HSE predicts that Al7Y2Mg (space group P-4m2) (remark: doubtful) has a density of states within about 0.2 eV of the Fermi level of 0.363 states/eV per atom.
rVV10 gives Zr3S2Se3Te (space group P3m1) a density of states within about 0.2 eV of the Fermi level of 0.224 states/eV per atom, a shear modulus (Hill average) of 21.15 GPa, a Young's modulus (Hill average) of 52.71 GPa, an elastic constant C11 of 100.5 GPa, an elastic constant C12 of 22.37 GPa and an elastic constant C13 of 12.45 GPa.
optB86b-vdW gives Ru2Pt3 (space group R-3m) (+2.4% biaxial strain in the (0001) plane, other dimensions held) a density of states within about 0.2 eV of the Fermi level of 1.177 states/eV per atom.
HSEsol gives CuV2S4 (space group Imm2) (P = 5 GPa) a density of states within about 0.2 eV of the Fermi level of 0.406 states/eV per atom.